Computed values

Q: What does r²SCAN give for an O atom (bonded to 1 In, 2 Ga and 1 Zn; to 1 In, 1 Ga and 1 Zn without the defect; 2.75 Å from the defect) at interstitial H (charge -1; as H on metal; nearest metals In at 1.8 Å, In at 2.2 Å, Ga at 3.0 Å, Zn at 3.6 Å and In at 3.7 Å) in a-In–Ga–Zn–O with cation ratio In:Ga:Zn = 3:2:1 (remark: such values missed their lab check; a learned potential made the glass; usually not the lowest form at this charge; includes a lasting rearrangement of the glass)?
A: The quadrupole coupling C_Q of ¹⁷O is 3.33 MHz and the field-gradient asymmetry η is 0.30.

Q: What does LAK on r2SCAN geometries give for an O atom (neighbours Ga at 1.84 Å (which has 4 O), Zn at 2.02 Å (5 O), Zn at 2.04 Å (4 O); 2.44 Å from the defect) at interstitial H (charge -1; as H on metal; nearest metals Zn at 1.7 Å, Ga at 2.0 Å, Zn at 2.0 Å, Ga at 3.1 Å and Zn at 3.2 Å) in amorphous In-Ga-Zn oxide (In:Ga:Zn = 2:1:2) (remark: such values missed their lab check; a learned potential made the glass; usually not the lowest form at this charge)?
A: The quadrupole coupling C_Q of ¹⁷O is 4.51 MHz and the field-gradient asymmetry η is 0.07.

Q: What does HSE06 on r2SCAN geometries give for an O atom (bonded to 1 In and 2 Ga; 3.18 Å from the defect) at an O vacancy (charge +2; the missing O was bonded to 2 In and 2 Ga; nearest metals Ga at 1.7 Å, Ga at 2.2 Å, In at 2.5 Å, In at 2.9 Å and Ga at 3.1 Å) in indium gallium oxide (amorphous, 1 In per 5 Ga) (remark: such values missed their lab check; a learned potential made the glass; includes a lasting rearrangement of the glass)?
A: The quadrupole coupling C_Q of ¹⁷O is 6.55 MHz.

Task: estimate the r2SCAN with semicore states result for an O atom (bonded to 2 In and 1 Ga at 1.93 to 2.16 Å) in indium gallium oxide (amorphous, 1 In per 2 Ga) (defect-free quenched configuration #6) (remark: such values missed their lab check; a learned potential made the glass).
Answer: quadrupole coupling C_Q of ¹⁷O 3.55 MHz

Q: What does r²SCAN give for an O atom (bonded to 1 In and 2 Ga; 2.87 Å from the defect) at an O vacancy (charge +2; the missing O was bonded to 1 In and 1 Ga; nearest metals In at 2.3 Å, Zn at 2.9 Å, Ga at 3.1 Å, In at 3.2 Å and In at 3.3 Å) in a-InGaZnO4 model prepared by cooling at 3 K/ps (remark: such values missed their lab check; a learned potential made the glass; includes a lasting rearrangement of the glass)?
A: The quadrupole coupling C_Q of ¹⁷O is 5.25 MHz and the field-gradient asymmetry η is 0.35.

Q: What does LAK on r2SCAN geometries give for an O atom (bonded to 2 Ga and 1 Zn; 3.52 Å from the defect) at an O vacancy (charge +2; the missing O was bonded to 2 Ga and 1 Zn; nearest metals Ga at 2.0 Å, Ga at 2.3 Å, Zn at 2.5 Å, Ga at 3.1 Å and Ga at 3.4 Å) in amorphous Ga-Zn oxide (Ga:Zn = 2:1) (remark: such values missed their lab check; a learned potential made the glass; includes a lasting rearrangement of the glass)?
A: The quadrupole coupling C_Q of ¹⁷O is 4.36 MHz.

Q: What does r²SCAN give for an O atom (bonded to 4 Zn; 1.68 Å from the defect) at interstitial H (charge +1; as a hydroxyl; nearest metals Zn at 2.3 Å, Zn at 2.4 Å, Zn at 2.4 Å, Ga at 2.6 Å and Zn at 3.1 Å) in amorphous Ga-Zn oxide (Ga:Zn = 1:5) (remark: such values missed their lab check; a learned potential made the glass; includes a lasting rearrangement of the glass)?
A: The quadrupole coupling C_Q of ¹⁷O is 3.15 MHz and the field-gradient asymmetry η is 0.82.

Task: estimate the r2SCAN with semicore states result for an O atom (bonded to 2 Ga and 1 Zn at 1.82 to 1.98 Å) in amorphous Ga-Zn oxide (Ga:Zn = 5:1) (defect-free, quenched sample 8) (remark: such values missed their lab check; a learned potential made the glass).
Answer: quadrupole coupling C_Q of ¹⁷O 4.69 MHz

Q: What does r²SCAN give for an O atom (neighbours Ga at 2.04 Å (which has 5 O), In at 2.07 Å (5 O), In at 2.24 Å (4 O), In at 2.27 Å (5 O); 2.57 Å from the defect) at an O vacancy holding one H (charge -1; as H on metal; the missing O was bonded to 4 In; nearest metals In at 2.1 Å, In at 2.2 Å, In at 2.3 Å, In at 2.4 Å and Ga at 2.7 Å) in indium gallium oxide (amorphous, 2 In per 1 Ga) (remark: such values missed their lab check; a learned potential made the glass; it may ionize in a larger cell; metals trap two of the electrons, and in HSE06 such forms are almost never as stable as charge +1)?
A: The quadrupole coupling C_Q of ¹⁷O is -2.32 MHz and the field-gradient asymmetry η is 0.20.

Q: What does LAK on r2SCAN geometries give for an O atom (bonded to 2 In and 1 Ga; 3.50 Å from the defect) at an O vacancy (charge 0; the missing O was bonded to 1 In, 1 Ga and 1 Zn; nearest metals In at 1.8 Å, Ga at 2.0 Å, Zn at 2.2 Å, In at 3.3 Å and In at 3.5 Å) in a-In–Ga–Zn–O with cation ratio In:Ga:Zn = 2:3:1 (remark: such values missed their lab check; a learned potential made the glass; includes a lasting rearrangement of the glass)?
A: The quadrupole coupling C_Q of ¹⁷O is 3.56 MHz.

Q: What does HSE06 on r2SCAN geometries give for an O atom (bonded to 3 In and 1 Zn; 3.38 Å from the defect) at interstitial H (charge -1; as a hydroxyl; nearest metals Zn at 2.5 Å, Zn at 2.6 Å, Zn at 2.6 Å, In at 2.7 Å and In at 2.8 Å) in indium zinc oxide (amorphous, 2 In per 1 Zn) (remark: such values missed their lab check; a learned potential made the glass; it may ionize in a larger cell; metals trap two of the electrons, and in HSE06 such forms are almost never as stable as charge +1; the sign means little, as η is near 1)?
A: The quadrupole coupling C_Q of ¹⁷O is 1.94 MHz.

Q: What does LAK on r2SCAN geometries give for an O atom (bonded to 1 In and 3 Zn at 1.98 to 2.24 Å) in indium zinc oxide (amorphous, 1 In per 1 Zn) (defect-free quenched configuration #7) (remark: such values missed their lab check; a learned potential made the glass; the sign means little, as η is near 1)?
A: The quadrupole coupling C_Q of ¹⁷O is 2.52 MHz.

Q: What does r²SCAN give for an O atom (bonded to 2 Ga and 1 Zn; 3.84 Å from the defect) at interstitial H (charge -1; as H on metal; nearest metals Zn at 1.7 Å, Zn at 1.8 Å, Ga at 3.0 Å, Ga at 3.1 Å and Ga at 3.1 Å) in amorphous Ga-Zn oxide (Ga:Zn = 1:1) (remark: such values missed their lab check; a learned potential made the glass; usually not the lowest form at this charge)?
A: The quadrupole coupling C_Q of ¹⁷O is 4.84 MHz and the field-gradient asymmetry η is 0.53.

Task: estimate the LAK on r2SCAN geometries result for an O atom (bonded to 3 Ga at 1.85 to 2.09 Å) (the higher in coupling of 2 such) in a-In–Ga–Zn–O with cation ratio In:Ga:Zn = 1:4:1 (defect-free quenched configuration #8) (remark: such values missed their lab check; a learned potential made the glass).
Answer: quadrupole coupling C_Q of ¹⁷O 4.17 MHz

Task: estimate the r²SCAN result for an O atom (bonded to 1 Ga and 2 Zn; 3.21 Å from the defect) at an O vacancy (charge +2; the missing O was bonded to 3 Ga; nearest metals Ga at 1.9 Å, Ga at 2.1 Å, Ga at 2.4 Å, Ga at 3.3 Å and Ga at 3.3 Å) in amorphous In-Ga-Zn oxide (In:Ga:Zn = 1:3:2) (remark: such values missed their lab check; a learned potential made the glass; includes a lasting rearrangement of the glass).
Answer: quadrupole coupling C_Q of ¹⁷O 4.84 MHz and field-gradient asymmetry η 0.66

Q: What does LAK on r2SCAN geometries give for an O atom (bonded to 1 Ga and 2 Zn; 2.68 Å from the defect) at interstitial H (charge -1; as a hydroxyl; nearest metals Zn at 2.4 Å, Zn at 2.5 Å, Ga at 2.6 Å, Zn at 2.7 Å and Ga at 3.2 Å) in gallium zinc oxide (amorphous, 1 Ga per 2 Zn) (remark: such values missed their lab check; a learned potential made the glass; the structure isn't a minimum in HSE06; metals trap two of the electrons, and in HSE06 such forms are almost never as stable as charge +1; includes a lasting rearrangement of the glass)?
A: The quadrupole coupling C_Q of ¹⁷O is 5.28 MHz.

Q: What does HSE06 on r2SCAN geometries give for an O atom (bonded to 2 In and 2 Zn; 3.63 Å from the defect) at an O vacancy (charge 0; the missing O was bonded to 3 In and 1 Zn; nearest metals In at 1.7 Å, Zn at 1.9 Å, In at 2.5 Å, In at 2.6 Å and In at 3.2 Å) in amorphous In-Ga-Zn oxide (In:Ga:Zn = 2:1:3) (remark: such values missed their lab check; a learned potential made the glass; includes a lasting rearrangement of the glass)?
A: The quadrupole coupling C_Q of ¹⁷O is -2.92 MHz.

Q: What does LAK on r2SCAN geometries give for an O atom (bonded to 2 In and 1 Ga; 3.05 Å from the defect) at an O vacancy holding one H (charge +1; as H on metal; the missing O was bonded to 4 In; nearest metals In at 2.1 Å, In at 2.2 Å, In at 2.6 Å, In at 2.6 Å and In at 3.7 Å) in a-In–Ga–Zn–O with cation ratio In:Ga:Zn = 3:1:1 (remark: such values missed their lab check; a learned potential made the glass)?
A: The quadrupole coupling C_Q of ¹⁷O is 4.35 MHz.

Q: What does r²SCAN give for an O atom (bonded to 3 In; 2.53 Å from the defect) at an O vacancy holding two H (charge 0; as two H on metals; the missing O was bonded to 3 Ga; nearest metals Ga at 1.6 Å, Ga at 2.1 Å, Ga at 2.4 Å, In at 3.3 Å and Ga at 3.4 Å) in indium gallium oxide (amorphous, 1 In per 1 Ga) (remark: such values missed their lab check; a learned potential made the glass; includes a lasting rearrangement of the glass)?
A: The quadrupole coupling C_Q of ¹⁷O is 5.16 MHz and the field-gradient asymmetry η is 0.25.